Calculated properties

With hybrid DFT (HSE06), we obtain for the (100) facet of Ta4Cr (space group #87) (10.8 Å thick film) a workfunction of 4.02 eV. With r2SCAN-L, we obtain for TcSi (space group #198) a D(E) averaged from about 0.4 eV below to about 0.4 eV above E_F of 0.699 states/eV per atom. With MS-B86bl, we obtain for Mg2CdY3PtCu2 (space group #38) a volume per atom of 21.6 Å³/atom. Calculations on the (11-20) facet of Nb3CrAl2C2 (space group #156) (4.6 Å thick film) with DFT (PBEsol) yield a surface energy per unit area of 2.74 J m⁻². Calculations on neutral Ga_i in TlGaO2 (space group #46) (32-atom supercell, referenced to the pure elements) with PET-OMat-S+D3(BJ) (machine-learned potential) yield a formation energy E_f of 2.33 eV. With DFT (PBEsol), we obtain for neutral Ta_Mg in MgTaIr2 (space group #123) (simulation box of 32 atoms) a D(E) averaged from about 0.4 eV below to about 0.4 eV above E_F of 0.565 states/eV per atom. Calculations on the (010) facet of Mg2Pb2Se3Te (space group #1) (10.4 Å thick film) with MS1 (remark: doubtful: the cell's symmetry or starting geometry may have kept it from a lower structure) yield a calculated direct gap E_g,dir of 1.187 eV. With hybrid DFT (HSE06), we obtain for neutral P_Ga (next to 3 As and 1 P) in Ga2Al5PAs6 (space group #8) (simulation box of 28 atoms) a calculated largest energy gap near the Fermi level of 0.567 eV and a calculated energy of the lowest unoccupied state relative to the highest occupied state of 0.400 eV. Calculations on neutral Ga_Se (site 2 of 2) in Y4GaTeSe2 (space group #10) (simulation box of 32 atoms) with HSE03 yield a D(E) averaged from about 0.4 eV below to about 0.4 eV above E_F of 0.319 states/eV per atom. With DFT (r2SCAN), we obtain for the (100) facet of InGa3Al2P6 (space group #5) (17.6 Å thick film) an IP of 5.66 eV. With hybrid DFT (HSE06), we obtain for Ti2CoZn (space group #123) a D(E) averaged from about 0.2 eV below to about 0.2 eV above E_F of 0.599 states/eV per atom and a Fermi-surface average of v_F of 3.669 10⁵ m/s. With HSE12+SOC, we obtain for Y2IrNi (space group #11) a D(E) averaged from about 0.2 eV below to about 0.2 eV above E_F of 0.396 states/eV per atom. With r2SCAN+rVV10, we obtain for neutral Vac_O in spinel CuCo2O4 (28-atom supercell, referenced to the pure elements) (remark: doubtful: it includes the strain energy of another functional's geometry) a formation energy E_f of 3.91 eV. Calculations on VMnFeCo (space group #216) with AM05 (remark: doubtful) yield a D(E) averaged from about 0.2 eV below to about 0.2 eV above E_F of 0.504 states/eV per atom, a Fermi-surface average of v_F of 2.471 10⁵ m/s, a spin polarization near the Fermi level of -12.20 % and a maximum site-projected spin moment of 2.239 Bohr magnetons. Calculations on Y_Sc (4-fold site) in Sc3Al3N2O6 (space group #12) (1 out of 6) with hybrid DFT (HSE06) yield a calculated largest energy gap near the Fermi level of 4.173 eV and a calculated energy of the lowest unoccupied state relative to the highest occupied state of 4.173 eV. Calculations on neutral Ga_i in ordered In0.375Ga0.625P (space group #8) (simulation box of 48 atoms) with DFT (PBEsol) yield a calculated energy of the lowest unoccupied state relative to the highest occupied state of 0.000 eV. Calculations on the (0001) facet of MnPt3 (space group #194) (11.2 Å thick film) with GAM yield a magnetic moment per atom of 1.18 μ_B/atom. Calculations on neutral Vac_Te (next to 3 Mo) in WMo3S2Te6 (space group #44) (simulation box of 24 atoms) with TM yield a total magnetization of the cell of 2 Bohr magnetons and a maximum site-projected spin moment of 0.627 Bohr magnetons. Calculations on Cu_Pb in galena (PbS) (25% Cu substitution) with vdW-DF-cx yield a calculated energy of the lowest unoccupied state relative to the highest occupied state of 0.000 eV. With DFT (r2SCAN), we obtain for the (11-20) surface of HfZr3Sb2P2 (space group P3m1) (3.8 Å film) (remark: doubtful) a workfunction of 4.65 eV. With hybrid DFT (HSE06), we obtain for the (001) facet of beta-LiAlH4 (5.2 Å thick film) a surface energy per unit area of 0.13 J m⁻². With MACE-MPA-0 (machine-learned potential), we obtain for the (010) facet of Ti2Ni2GeSi (space group #26) (21.1 Å thick film) a surface energy per unit area of 2.14 J m⁻². Calculations on a nanosheet of Li2SeI6 (space group #148) (2-layer stack) with DFT-LDA yield an IP of 6.48 eV. With BEEF-vdW, we obtain for HfTiTa2Pt2S12 (space group P1) (remark: doubtful: it includes the strain energy of another functional's geometry) a formation energy from the elements of -0.91 eV/atom. Calculations on Sr2PdAuZn2 (space group #26) with SOGGA yield a D(E) averaged from about 0.4 eV below to about 0.4 eV above E_F of 0.503 states/eV per atom and a mixing energy relative to SrPdZn and SrAuZn in the Pnma structure of 1.901 meV/atom. Calculations on W substituting for Pd in delta-Pd2Al3 (space group P-3m1) (1 in 18) with optB86b-vdW (remark: doubtful: it includes the strain energy of another functional's geometry) yield a substitutional energy of 3.44 eV. Calculations on BaSrAg2Zn2 (space group #164) with r2SCAN+SOC yield a D(E) averaged from about 0.2 eV below to about 0.2 eV above E_F of 0.607 states/eV per atom. With PET-OMat-S (machine-learned potential), we obtain for neutral Ti_Nb (next to 4 Cu, 8 Nb and 2 Ti) in TiNb2Cu (space group #99) (32-atom supercell, referenced to the pure elements) a formation energy E_f of -0.22 eV. Calculations on BiAs5Sb2Se4Te8 (space group #6) with MACE-MPA-0 (machine-learned potential) (remark: doubtful: it includes the strain energy of another functional's geometry) yield a mixing energy relative to Bi3SbSe2Te4 and As3SbSe2Te4 in the R3m structure of 5.448 meV/atom. Calculations on the (11-20) surface of Pt2SnBi (space group P-6m2) (10.6 Å film) with HSE12s (remark: doubtful) yield a D(E) averaged from about 0.2 eV below to about 0.2 eV above E_F of 0.376 states/eV per atom. With MACE-MPA-0 (machine-learned potential), we obtain for Cd2Hg2SeTe3 (space group #115) a formation energy from the elements of -0.37 eV/atom. With hybrid DFT (HSE06), we obtain for Pt substituting for Ag in AgCd2GaS4 (space group Pmn21) (1 in 4) a substitutional energy of 1.57 eV.